Computed values

Ga on Si's site next to P on Si's site in α-quartz SiO2 (P3221) (charge +1, spin 1/2, about C1 symmetry, nucleus: Ga with 4 O at 1.75 to 1.92 Å, part of the defect, 1.92 Å from the atom with the most spin) was studied in r²SCAN on HSE06 geometries (remark: HSE06, which gave the structure, may spread the hole too far), where its net spin on the atom (in its Voronoi cell) equals -0.009 electrons.